Simulation summary

formula; symmetry; system; experiment; theory; remark; result
W3MoCrN5; No. 156; uniaxial strain ∥ [0001]: +1%, transverse dimensions constant; -; PBEsol; doubtful; total magnetic moment per atom 0.1 μB per atom
ordered Sn0.75Si0.25C; No. 215; +0.5% (001) biaxial strain; -; PBEsol; -; "hole effective mass mh* harmonically averaged over directions 0.499 m₀; strain energy 0.531 meV per atom; avg. in-plane stress (+ = tension) 1.254 GPa"
TiNiZn2; No. 123; -; -; SevenNet-0 (machine-learned potential); doubtful: it relaxed to a cell whose proportions differ from the given one's by over 8%; average volume per atom 14 Å³/atom
3C-carborundum; -; under uniaxial strain of +3% in the [110] direction; unstrained SiC (3C, F-43m): hole mass 0.45 m_e; PW91; -; "hole effective mass mh* harmonically averaged over directions 0.489 m₀; strain energy 12.46 meV per atom; uniaxial stress σ (positive in tension) 12.48 GPa"